InAl₄P₅ in I4̄m2, No. 119, germanium dopant on an indium site, sublattice concentration 1/5 by r2SCAN -> substitution energy 1.6 eV
Sc₃GaAl₄N₈ in Cm, No. 8, neutral interstitial scandium, periodic cell with 32 atoms by HSE06 -> calculated largest eigenvalue gap in the neighborhood of the Fermi level 1.550 eV, calculated occupied-unoccupied gap 0.000 eV
Nb₄VRu in P4/mmm, No. 123 by BLYP -> DOS within ~0.2 eV of EF 0.918 states/eV per atom
NbCl₂BrI in Immm, No. 71, neutral bromine vacancy, periodic cell with 30 atoms by BEEF-vdW -> total spin moment ms of the cell 1 Bohr magnetons, maximum spin magnetic moment on a single atom 0.727 Bohr magnetons
SnGe₅C₂ in Cm, No. 8, nitrogen dopant on a carbon site (next to 2 Ge and 2 Sn), sublattice concentration 1/8 by PET-MAD-S 1.6 (machine-learned potential) -> substitution energy -0.6 eV
Al₅N₃O₃ in Pmm2, No. 25, phosphorus dopant on an oxygen site (2-fold site), sublattice concentration 1/12 by r2SCAN -> unit-cell parameter a 3.059 Å, b-axis lattice constant 9.458 Å, unit-cell edge length c 4.377 Å, ⟨d⟩ from the doped site to its 2 NNs 2.251 Å, relative change in volume per atom 2.073 %
AgSnBi(100) surface in I4mm, No. 107, 8.4 Å slab by PBEsol -> surface formation energy 0.6 J/m²
IrGaAl₄(010) surface in I4₁/amd, No. 141, 8.4 Å slab by r2SCAN -> DOS within ~0.2 eV of EF 0.374 states/eV per atom
Rh₅Ni(110) surface in P4/mmm, No. 123, 3.8 Å slab by BEEF-vdW -> work function φ 5.4 eV
In₂Al₃GaSe₆ in Cm, No. 8 by HSE06+D3 -> calculated VBM–CBM gap 2.0 eV
Bi₃GaS₃Te₂Se in Pm, No. 6 by rev-vdW-DF2 -> cell volume per atom 29 A^3/atom
Ni7GaAs2 in I4/mmm by PET-OMat-S (machine-learned potential) -> ΔEf -0.2 eV atom⁻¹
FeGeOSe in Pca2₁, No. 29 by BEEF-vdW (remark: not the ground state) -> maximum spin magnetic moment on a single atom 3.456 Bohr magnetons
NiFe2Se4 in C2/m, (001) surface, 15.6 Å film by r2SCAN (remark: doubtful) -> work function φ 5.1 eV
Mn₄Al₃, (001)-oriented film, around 10 Å thick, {100} surface in the parent cubic setting by TASK -> work function φ 3.3 eV
Pt₄CuGa(100) surface in C2/m, No. 12, 22.0 Å slab by HSE06 -> DOS within ~0.2 eV of EF 0.383 states/eV per atom